{"compound": "Ti–VO–Sr complex (threefold O site) in HfO2 at Δμ(O) = −2 eV", "method": "VASP (PBEsol, Makov-Payne)", "effective electron correlation energy U [eV]": 0.548, "binding energy E_bind [eV]": 2.67}